We ran r²SCAN+rVV10 on Si(100)-(2×1) with one H on each dimer atom and adsorbed RuO4 (0.85 intact molecules per nm²) (remark: the gap nearly closes, so it's sensitive to the cell and method; at best metastable, as a reacted form is lower in r2SCAN+rVV10; a bond of the surface opens) and found that its shortest interfacial O-Si bond, adsorbate O to substrate Si is 1.69 Å and its largest adsorption-induced change in Ru-O bond length is 0.222 Å. When MeOH adsorbed on bare NiSi(010), in the setting Pnma, whose b is the shortest axis (0.89 intact molecules per nm²) is calculated with vdW-DF2 (remark: the thin slab distorts; the surface is metastable, as it has a lower form), the shortest interfacial O-Si bond, adsorbate O to substrate Si is 1.98 Å. When OSiO adsorbed on Si-terminated CoSi2(111) is calculated with rev-vdW-DF2, the nearest-neighbour O_ads–Si_surf distance is 1.73 Å, the nearest-neighbour Si_ads–Co_surf distance is 2.24 Å, the shortest Si(adsorbate)–Si(surface) bond length is 2.40 Å and the O–Si bond length in the adsorbate is 1.66 Å. We ran rev-vdW-DF2 on atomic O adsorbed on Si-terminated tetragonal MoSi2(112) precovered with 12.1 O per nm² (cell cross-section 1.24 nm^2) (remark: the surface itself rearranges; the layer rearranges into a higher form than its reference, and a lower one may exist; the layer has a lower arrangement that the search missed; may include a further rebuilding of the surface) and found that its nearest-neighbour O_ads–Si_surf distance is 1.67 Å and its nearest-neighbour O_ads–Mo_surf distance is 2.46 Å. We ran r²SCAN+rVV10 on CF3COOH adsorbed on dehydrated a-SiO2 with strained, exposed Si sites and a free OH density of 1.4 nm⁻² (0.69 intact molecules per nm²) (remark: one small patch, and a learned potential made the glass; the surface is metastable, as it has a lower form; at best metastable, as a reacted form is lower in r2SCAN+rVV10) and found that its shortest interfacial O-Si bond, adsorbate O to substrate Si is 1.88 Å, its shortest O-H···O hydrogen bond length, from the adsorbate's H to the acceptor is 1.57 Å, its largest adsorption-induced change in C-O bond length is -0.066 Å, its largest adsorption-induced change in O-H bond length is 0.052 Å and its largest adsorption-induced change in C-F bond length is 0.014 Å.